Formula	Space group	Functional	Result
C₂₄H₂₄N₁₀O₂Pd	P-1	r2SCAN+rVV10	O–H nearest-neighbor distance 0.98 Å; N–H nearest-neighbor distance 1.02 Å; C–H nearest-neighbor distance 1.08 Å; C–N nearest-neighbor distance 1.31 Å; first-neighbor distance r(C–C) 1.39 Å; Pd–N nearest-neighbor distance 1.98 Å
La2WO6	P21/c	r²SCAN	W–O nearest-neighbor distance 1.91 Å; La–O nearest-neighbor distance 2.39 Å
MgHgSe2	Pna21	r2SCAN+rVV10	Mg–Se nearest-neighbor distance 2.56 Å; Hg–Se nearest-neighbor distance 2.66 Å
MnF₅	P2₁	r2SCAN+U+rVV10	Mn–F nearest-neighbor distance 1.69 Å
Na₇TaS₆O₂₄	R-3	r²SCAN	S–O nearest-neighbor distance 1.45 Å; Ta–O nearest-neighbor distance 1.96 Å; Na–O nearest-neighbor distance 2.32 Å
aramayoite (BiAg₃Sb₂S₆)	-	r²SCAN	Sb–S nearest-neighbor distance 2.46 Å; Ag–S nearest-neighbor distance 2.54 Å; Bi–S nearest-neighbor distance 2.67 Å
Al₃VZr₂	R-3m	r²SCAN	first-neighbor distance r(Al–Al) 2.67 Å; V–Al nearest-neighbor distance 2.67 Å; Zr–Al nearest-neighbor distance 3.10 Å
CsRbAl2As2O7	Imm2	r²SCAN	Al–O nearest-neighbor distance 1.73 Å; As–O nearest-neighbor distance 1.76 Å; Rb–O nearest-neighbor distance 2.96 Å; Cs–O nearest-neighbor distance 3.17 Å